First-principles data

Q: What does r2SCAN give for Li4NiCuGa2 in P-4m2?
A: The ε2^inter(3 eV) is 4.1 and the ε2^inter(5 eV) is 5.9.

Q: What does r2SCAN give for PtInGe in C2/m?
A: The ε2^inter(0.5 eV) is 34, the ε2^inter(0.75 eV) is 19, the ε2^inter(1 eV) is 24, the ε2^inter(1.25 eV) is 23, the ε2^inter(1.5 eV) is 26 and the ε2^inter(2 eV) is 23.